Calculated properties

* 2H-AlN, Ge-Y pair (Ge_Al–Y_Al), charge +1, atom: Y with 5 N at 2.14 to 2.90 Å, part of the defect: DFT (r2SCAN) net Bader charge on Y in the ground state 1.97 e
* TaN (space group P-62m, #189), vacancy-mediated Y diffusion, substituting for Ta, as a complex with a vacant Ta site: DFT (r2SCAN) Bader charge on Y at the saddle point 1.75 e, magnetic moment of Y at the transition state 0 μB, transition-state relaxation volume 6.1 Å³, d_min(Y-N) at the TS 2.26 Å, d_min(Y-Ta) at the TS 2.94 Å
* TiSi (space group Pnma), Y on Ti's site: DFT (r2SCAN) partial charge on yttrium from Bader analysis 1.39 e, atomic magnetic moment of yttrium 0 μB, V_rel 13.1 Å³, shortest yttrium-silicon distance 2.67 Å, shortest yttrium-titanium distance 3.21 Å
* ordered Hf0.5Zr0.5O2 (space group Pc, #7), F-Y pair (F_O–Y_Hf), polar orthorhombic phase, Hf and Zr in alternate (001) planes, charge 0, on the O site with 2 Hf at 2.04 to 2.13 Å and 1 Zr at 2.17 Å, atom: Y with 1 F at 2.20 Å and 6 O at 2.20 to 2.33 Å, part of the defect: DFT (r2SCAN) net Bader charge on Y in the ground state 2.25 e
* pristine bixbyite-type Y2O3(111), surface Y atom (bonded to 5 O, and to O of the adsorbate; 1.0 Å below the adsorbate-free surface's top heavy atom) beside intact adsorbed MoO2Cl2, at a coverage of 0.52/nm²: r2SCAN on r2SCAN+rVV10 geometries (remark: partly dissociated, with a bond stretched by over 18%; at best metastable, as a reacted form is lower) Y Bader charge (ground state) 2.18 e, final-state Bader charge of Y, including the core-hole charge 2.50 e